DFT results

With r²SCAN, we obtain for Hf2ZrTaW4Si4 [Aem2] (periodic 2/2 multilayer) a density of states within about 0.4 eV of the Fermi level of 0.617 states/eV per atom. Calculations on Sr3Zn [P4/mmm] with LDA yield a density of states within about 0.4 eV of the Fermi level of 0.834 states/eV per atom. Calculations on CoRuNiAl [P4/mmm] (2 + 2 superlattice) with r²SCAN yield a density of states within about 0.4 eV of the Fermi level of 0.780 states/eV per atom, a spin polarisation near the Fermi level of -13.96 % and a largest spin moment on one atom of 1.397 μB. With r²SCAN+rVV10, we obtain for delta′-Ti2N a density of states within about 0.4 eV of the Fermi level of 0.459 states/eV per atom.